Computed values

According to r2SCAN with HSE06 band edges, a gadolinium dopant on a silicon site (Gd_Si) in alpha-quartz SiO₂ in P3₂21 (growth conditions chosen to minimise the dopant's formation energy, chemical potentials of -8.32 eV (Gd) and -6.86 eV (Si) referenced to the elements) (remark: not converged with the cell's size; an unsure finite-size correction; the guest's 4f shell is frozen; not checked against measurements) has a formation energy in the +3 charge state with the Fermi level at the valence band maximum of 2.72 eV and a formation energy in the +2 charge state with the Fermi level at the valence band maximum of 2.90 eV.
At the hybrid DFT (HSE06) level, a fluorine interstitial (Fᵢ) in normal spinel MgAl₂O₄ (Δμ_i = 0 for all elements, relative to the elemental phases) (remark: a lower state may be missing; the guest may have taken a host atom's site; not checked against measurements) shows a formation energy in the +1 charge state with the Fermi level at the valence band maximum of -1.49 eV.
At the r2SCAN with HSE06 band edges level, an arsenic dopant on an aluminum site (As_Al) in YAG (Y₃Al₅O₁₂) (at the 16a Wyckoff position, CN = 6 (O), d_avg = 1.92 Å, growth conditions most favourable for incorporation, Δμ(As) = 0 eV, Δμ(Al) = -4.89 eV, zero = pure element) (remark: not checked against measurements) shows a formation energy in the +2 charge state with the Fermi level at the valence band maximum of -4.76 eV, a formation energy in the +1 charge state with the Fermi level at the valence band maximum of -0.88 eV, a formation energy in the 0 charge state with the Fermi level at the valence band maximum of 2.33 eV and a formation energy with the Fermi level at midgap of 1.50 eV.
At the r2SCAN with HSE06 band edges level, a zinc interstitial (Znᵢ) in tetragonal ZrO₂ (at the chemical-potential limit giving the lowest formation energy, Δμ(Zn) = 0 eV (elemental reference)) (remark: a lower state may be missing; not checked against measurements) shows a formation energy in the +2 charge state with the Fermi level at the valence band maximum of -3.81 eV, a formation energy in the 0 charge state with the Fermi level at the valence band maximum of 6.04 eV and a formation energy with the Fermi level at midgap of 1.89 eV.
At the r2SCAN with HSE06 band edges + a polaron self-interaction correction level, an yttrium dopant on a gallium site (Y_Ga) in alpha-Ga₂O₃ in R3̄c (growth conditions chosen to minimise the dopant's formation energy, chemical potentials of -5.18 eV (Y) and -0.17 eV (Ga) referenced to the elements) (remark: not checked against measurements) shows a formation energy in the +1 charge state with the Fermi level at the valence band maximum of 1.07 eV.
At the r2SCAN with HSE06 band edges level, an erbium dopant on a tantalum site (Er_Ta) in B-Ta₂O₅ in C2/c (growth conditions chosen to minimise the dopant's formation energy, chemical potentials of -8.82 eV (Er) and -8.07 eV (Ta) referenced to the elements) (remark: the guest's 4f shell is frozen; not checked against measurements) shows a formation energy in the 0 charge state with the Fermi level at the valence band maximum of 4.75 eV, a formation energy in the -2 charge state with the Fermi level at the valence band maximum of 6.77 eV and a formation energy with the Fermi level at midgap of 2.03 eV.
At the r2SCAN with HSE06 band edges level, a cobalt interstitial (Coᵢ) in ordered In₀.₁₂₅Al₀.₈₇₅N in Cm (ordered alloy phase, element-referenced cobalt chemical potential: -0.07 eV) (remark: a lower state may be missing; not checked against measurements) shows a formation energy in the +2 charge state with the Fermi level at the valence band maximum of 0.35 eV, a formation energy in the +1 charge state with the Fermi level at the valence band maximum of 1.96 eV, a formation energy in the 0 charge state with the Fermi level at the valence band maximum of 5.59 eV, a formation energy in the -1 charge state with the Fermi level at the valence band maximum of 9.79 eV, a formation energy in the -2 charge state with the Fermi level at the valence band maximum of 15.15 eV and a formation energy with the Fermi level at midgap of 4.23 eV.
According to hybrid DFT (HSE06), a molybdenum interstitial (Moᵢ) in hexagonal La₂O₃ in P3̄m1 (Δμ_i = 0 for all elements, relative to the elemental phases) (remark: a lower state may be missing; a hybrid suits this metal reservoir poorly; not checked against measurements) has a formation energy in the 0 charge state with the Fermi level at the valence band maximum of 5.10 eV.
At the hybrid DFT (HSE06) level, a tin dopant on a titanium site (Sn_Ti) in rutile TiO₂ (Δμ_i = 0 for all elements, relative to the elemental phases) (remark: not converged with the cell's size; a hybrid suits this metal reservoir poorly; not checked against measurements) shows a formation energy in the +1 charge state with the Fermi level at the valence band maximum of 4.58 eV.
According to r2SCAN with HSE06 band edges, a boron interstitial (Bᵢ) in zinc-blende GaAs (at the chemical-potential limit giving the lowest formation energy, Δμ(B) = -0.09 eV (elemental reference)) (remark: a lower state may be missing; not checked against measurements) has a formation energy in the -3 charge state with the Fermi level at the valence band maximum of 9.10 eV and a formation energy with the Fermi level at midgap of 4.15 eV.
At the r2SCAN with HSE06 band edges + a hydrogenic model with r2SCAN's band mass level, a magnesium interstitial (Mgᵢ) in wurtzite GaN (at the chemical-potential limit giving the lowest formation energy, Δμ(Mg) = -0.67 eV (elemental reference)) (remark: a lower state may be missing; not checked against measurements) shows a formation energy in the +1 charge state with the Fermi level at the valence band maximum of 2.82 eV and a formation energy in the 0 charge state with the Fermi level at the valence band maximum of 6.01 eV.
At the r2SCAN with HSE06 band edges level, an arsenic dopant on a selenium site (As_Se) in zinc-blende ZnSe (growth conditions chosen to minimise the dopant's formation energy, chemical potentials of -0.22 eV (As) and -1.48 eV (Se) referenced to the elements) (remark: not checked against measurements) shows a formation energy in the +1 charge state with the Fermi level at the valence band maximum of 1.34 eV, a formation energy in the -1 charge state with the Fermi level at the valence band maximum of 1.73 eV and a formation energy with the Fermi level at midgap of 0.52 eV.
At the r2SCAN with HSE06 band edges level, a zirconium dopant on a carbon site (Zr_C) in 4H-SiC (at the 2a Wyckoff position, CN = 4 (Si), d_avg = 1.89 Å, growth conditions most favourable for incorporation, Δμ(Zr) = -1.96 eV, Δμ(C) = -0.58 eV, zero = pure element) (remark: not converged with the cell's size; an unsure finite-size correction; not checked against measurements) shows a formation energy in the +4 charge state with the Fermi level at the valence band maximum of 5.53 eV and a formation energy in the +3 charge state with the Fermi level at the valence band maximum of 5.80 eV.
According to r2SCAN+rVV10 with HSE06 band edges, a molybdenum dopant on a tin site (Mo_Sn) in α-SnO in P4/nmm (growth conditions chosen to minimise the dopant's formation energy, chemical potentials of -0.61 eV (Mo) and 0 eV (Sn) referenced to the elements) (remark: an unsure finite-size correction; not checked against measurements) has a formation energy in the +2 charge state with the Fermi level at the valence band maximum of 2.65 eV, a formation energy in the +1 charge state with the Fermi level at the valence band maximum of 2.44 eV, a formation energy in the 0 charge state with the Fermi level at the valence band maximum of 2.64 eV and a formation energy with the Fermi level at midgap of 2.58 eV.
At the r2SCAN with HSE06 band edges level, a ruthenium interstitial (Ruᵢ) in fluorite CaF₂ (at the chemical-potential limit giving the lowest formation energy, Δμ(Ru) = 0 eV (elemental reference)) (remark: a lower state may be missing; an unsure finite-size correction; not checked against measurements) shows a formation energy in the +4 charge state with the Fermi level at the valence band maximum of -7.75 eV, a formation energy in the +3 charge state with the Fermi level at the valence band maximum of -6.57 eV, a formation energy in the +2 charge state with the Fermi level at the valence band maximum of -3.52 eV, a formation energy in the -3 charge state with the Fermi level at the valence band maximum of 32.98 eV and a formation energy in the -4 charge state with the Fermi level at the valence band maximum of 42.23 eV.
According to hybrid DFT (HSE06), P on O's site in tetragonal PbTiO3 in P4mm (on the 1b site with 1 Ti neighbours at a mean 1.76 Å, with the pure elements as reservoirs) (remark: not checked against measurements) has a formation energy in the -1 charge state with the Fermi level at the valence band maximum of 7.33 eV.